Simulation summary

## rhombohedral Y8C3N (space group R-3m, #166)
optB88-vdW results
formation energy from the elements: -0.65 eV per atom

## tetragonal TiVO4 (space group I4_1md, #109)
LDA results
remark: doubtful: it includes the strain energy of another functional's geometry
formation energy from the elements: -3.24 eV per atom

## monoclinic In6AlGa3P2As8 (space group C2, #5)
MACE-MPA-0 (machine-learned potential) results
formation energy from the elements: -0.28 eV per atom

## tetragonal Co2PtNiAl2 (space group P4mm, #99)
PBEsol results
formation energy from the elements: -0.43 eV per atom

## orthorhombic lithium zirconium oxide (space group Cmmm, #65)
LDA results
remark: doubtful: it includes the strain energy of another functional's geometry
formation energy from the elements: -3.05 eV per atom
lab value: Li2ZrO3 (C2/c): formation enthalpy = -1760.2 kJ/mol (298.15 K)

## Ga6AlN7 (space group R3m)
LDA results
remark: doubtful: it includes the strain energy of another functional's geometry
formation energy from the elements: -1.08 eV per atom

## monoclinic Pb2SeTe (space group C2/m, #12)
LDA results
remark: doubtful: it includes the strain energy of another functional's geometry
formation energy from the elements: -0.43 eV per atom

## orthorhombic Nb2Mo5W (space group Immm, #71)
MACE-MPA-0 (machine-learned potential) results
formation energy from the elements: -0.07 eV per atom

## Ga4Se3S (space group C2/m)
HSE06+D3(BJ) results
remark: doubtful: it includes the strain energy of another functional's geometry
formation energy from the elements: -0.70 eV per atom

## monoclinic aluminium oxide (space group P2_1/c, #14)
PBEsol results
formation energy from the elements: -3.00 eV per atom
lab value: Al2O3 (α-corundum, R-3c): formation enthalpy = -1675.3 kJ/mol, or -3.4727 eV/atom (298 K)

## hexagonal Ti2CuAl3 (space group P6_3/mmc, #194)
PET-OMat-S (machine-learned potential) results
formation energy from the elements: -0.39 eV per atom

## tetragonal Ca2ZnNAs (space group P4/mmm, #123)
HSE06 results
formation energy from the elements: -0.85 eV per atom